Simulation summary

## β-Si3N4(0001) termination carrying 6.0 NH2 + 6.0 NH per nm², surface N atom (bonded to H and Si, and to Hf of the adsorbate; accepting an H bond from N; 0.1 Å above the adsorbate-free surface's top heavy atom) beside the adsorbed product of the step N-H* + HfCp(NMe2)3 → N-Hf(NMe2)3* + CpH, surface coverage 0.67 nm⁻²
r2SCAN+rVV10 results
remark: the product may have lower forms
length of the N–H bond: 1.01 angstrom
length of the N–Si bond: 1.70 angstrom
N(surface)-Hf(adsorbate) bond distance: 2.12 angstrom
H···acceptor distance of the hydrogen bond accepted from N: 2.23 angstrom

## O(2×2)/Ru(0001) surface with hcp-site O at 1/4 ML coverage, N atom (bonded to H and 2 Si) of intact adsorbed SiMe3(NHSiMe3), surface coverage 0.99 nm⁻²
r2SCAN+rVV10 results
length of the N–H bond: 1.02 angstrom
length of the N–Si bond: 1.73 angstrom
Δz above the uppermost heavy atom of the adsorbate-free surface: 2.5 angstrom

## silanol-terminated SiO2 (α-cristobalite, (101) face) with 4.9 single ≡Si–OH sites per nm², N atom (in Cl2H2NZr; bonded to 2 H and Zr; accepting an H bond from O) of the adsorbed product of the step O-ZrCl3* + NH3 → O-ZrCl2(NH2)* + HCl (earlier: ZrCl4 binds at O-H and loses Cl as HCl), surface coverage 0.61 nm⁻²
r2SCAN+rVV10 results
remark: the product may have lower forms
length of the N–H bond: 1.01 angstrom
length of the N–Zr bond: 2.07 angstrom
H···acceptor distance of the hydrogen bond accepted from O: 1.81 angstrom
Δz above the uppermost heavy atom of the adsorbate-free surface: 1.5 angstrom

## AlN(10-10) (clean surface), surface N atom (bonded to H and 3 Al; 0.1 Å above the adsorbate-free surface's top heavy atom) beside reacted acetylacetone (enol) (split into C5H7O2 (on Al and N) and H (on N)), surface coverage 1.08 nm⁻²
r2SCAN+rVV10 results
remark: other products may be lower
length of the N–H bond: 1.02 angstrom
length of the N–Al bond: 1.91 angstrom